Calculated properties

AlGa2Mn3 in Cmmm, no. 65, (151)-oriented surface
functional: r²SCAN
work function Φ: 4.43 eV

orthorhombic tungsten phosphide
functional: r²SCAN
shear elastic modulus: 130 GPa
elastic modulus: 327 GPa

Al3Mn in I4/mmm, no. 139
functional: revTPSS
ρ: 4.08 g/cm^3
electronic density of states at the Fermi level N(EF): 0.24 per eV per atom
lab value: Al3Mn (phase not stated): density = 3.896 g/cm³ (X-ray)

Nb3C2 in P-3m1
functional: r²SCAN+rVV10
ρ: 7.73 g/cm^3
energy relative to competing phases: 74 meV/atom
energy of cohesion: 7.74 eV/atom
electronic density of states at the Fermi level N(EF): 0.52 per eV per atom